DFT results

Ca2 Cu1 O3 (#71) by LDA → density of states N(E) averaged over approximately EF ± 0.2 eV 0.113 states/eV per atom
Pt3Zn, (111) film, about 9 Å thick, with Al for the outermost Zn by WC → density of states N(E) averaged over approximately EF ± 0.2 eV 0.851 states/eV per atom
Y2Ni2Al (Immm), (100) surface, 8.3 Å film by AM05 → density of states N(E) averaged over approximately EF ± 0.2 eV 0.874 states/eV per atom
Ir1 O4 Rh1 (#65), (010) surface, 9.7 Å slab by PW91 → density of states N(E) averaged over approximately EF ± 0.2 eV 0.719 states/eV per atom
FeNiSi4 (R-3m), (11-20) surface, 3.8 Å film by PBE (remark: doubtful) → density of states N(E) averaged over approximately EF ± 0.2 eV 0.508 states/eV per atom
ordered TiSi0.5Ge0.5 (#12), (100) surface, 11.1 Å slab by PBEsol → density of states N(E) averaged over approximately EF ± 0.2 eV 0.606 states/eV per atom
Ni1 Ru1 Si4 (#12), (100) surface, 6.3 Å slab by LDA → density of states N(E) averaged over approximately EF ± 0.2 eV 0.496 states/eV per atom
C1 N1 Nb1 Ti1 (#123), (110) surface, 8.7 Å slab by PBEsol → density of states N(E) averaged over approximately EF ± 0.2 eV 0.401 states/eV per atom
TaGa2Al, (100) film, about 8 Å thick by MS2 → density of states N(E) averaged over approximately EF ± 0.2 eV 0.484 states/eV per atom
B1 HfN, (001) surface, 6.8 Å slab by PBEsol → density of states N(E) averaged over approximately EF ± 0.2 eV 0.337 states/eV per atom
β-MnO2 (#136), (001) surface, 7.1 Å slab by PBEsol (remark: not the ground state) → density of states N(E) averaged over approximately EF ± 0.2 eV 0.576 states/eV per atom, spin polarization near the Fermi level 38.22 %, largest atomic spin magnetic moment 2.633 μ_B
Cr (#229), (001) surface, 9.9 Å slab by r2SCAN (remark: doubtful) → density of states N(E) averaged over approximately EF ± 0.2 eV 1.224 states/eV per atom
Mo1 Re1 Se4 (#8), nanosheet, layer count 3 by LDA → density of states N(E) averaged over approximately EF ± 0.2 eV 0.417 states/eV per atom
fcc Cu, (110) surface, 7.5 Å slab by WC (remark: doubtful) → density of states N(E) averaged over approximately EF ± 0.2 eV 0.386 states/eV per atom
ordered TaAs0.5P0.5 (#187), (11-20) surface, 10.0 Å slab by r2SCAN → density of states N(E) averaged over approximately EF ± 0.2 eV 0.317 states/eV per atom
Ni3Sn-type Ti3In, (0001) surface, 4.7 Å slab by r2SCAN → density of states N(E) averaged over approximately EF ± 0.2 eV 2.050 states/eV per atom
La1 Y1 (#160) by PBE → density of states N(E) averaged over approximately EF ± 0.2 eV 1.567 states/eV per atom
B2 Co1 Fe2 Ni1 (#42), (110) surface, 3.6 Å slab by r2SCAN → density of states N(E) averaged over approximately EF ± 0.2 eV 0.548 states/eV per atom, spin polarization near the Fermi level -32.51 %, largest atomic spin magnetic moment 2.753 μ_B
α-ZrSi (#62), (001) surface, 10.6 Å slab by r2SCAN → density of states N(E) averaged over approximately EF ± 0.2 eV 0.639 states/eV per atom
As2 Fe2 K1 (#139), (101) surface, 7.1 Å slab by PBEsol → density of states N(E) averaged over approximately EF ± 0.2 eV 0.787 states/eV per atom, spin polarization near the Fermi level -54.97 %, largest atomic spin magnetic moment 2.061 μ_B
B2 Fe1 Ni1 (#31), (100) surface, 6.1 Å slab by PBE (remark: doubtful) → density of states N(E) averaged over approximately EF ± 0.2 eV 0.528 states/eV per atom
Ga1 Mn1, film, in (110) orientation,, thickness ≈ 9 Å, indexed as {100} in the underlying cubic cell, Pt substituted for the outermost Ga by revPBE → density of states N(E) averaged over approximately EF ± 0.2 eV 0.633 states/eV per atom, spin polarization near the Fermi level -19.97 %, largest atomic spin magnetic moment 3.583 μ_B
Mo2 Te8 Ti1 V1 (#6), nanosheet, 1 monolayer by PBE+D3(BJ) → density of states N(E) averaged over approximately EF ± 0.2 eV 0.553 states/eV per atom
Cu2 I1 N1 (#119), (100) surface, 3.5 Å slab by LDA → density of states N(E) averaged over approximately EF ± 0.2 eV 0.857 states/eV per atom
Al5 Zn2 (#12), (100) surface, 9.4 Å slab by rev-vdW-DF2 → density of states N(E) averaged over approximately EF ± 0.2 eV 0.437 states/eV per atom
Mo2 Ti1 (#69), (001) surface, 13.1 Å slab by PBEsol → density of states N(E) averaged over approximately EF ± 0.2 eV 1.037 states/eV per atom
L10 FePd (#123), (110) surface, 3.8 Å slab by AM05 → density of states N(E) averaged over approximately EF ± 0.2 eV 1.097 states/eV per atom, spin polarization near the Fermi level -64.92 %, largest atomic spin magnetic moment 3.123 μ_B
Co1 Ge1 Ni1 Si1 (#4), (100) surface, 4.6 Å slab by WC → density of states N(E) averaged over approximately EF ± 0.2 eV 0.669 states/eV per atom
Fe3 Ga1, film, in (111) orientation,, thickness of about 8 Å, with substitution of the outermost Fe by Mn by LDA → density of states N(E) averaged over approximately EF ± 0.2 eV 1.284 states/eV per atom, spin polarization near the Fermi level -33.25 %, largest atomic spin magnetic moment 3.218 μ_B
ordered PdGe0.5Si0.5 (#123), (110) surface, 8.6 Å slab by PBE (remark: doubtful) → density of states N(E) averaged over approximately EF ± 0.2 eV 0.397 states/eV per atom
Mn (#213), (001) surface, 4.4 Å slab by LDA (remark: doubtful) → density of states N(E) averaged over approximately EF ± 0.2 eV 1.540 states/eV per atom
Al1 In1 N1 Sb1 (#156), (11-20) surface, 5.8 Å slab by optB88-vdW (remark: doubtful) → density of states N(E) averaged over approximately EF ± 0.2 eV 0.109 states/eV per atom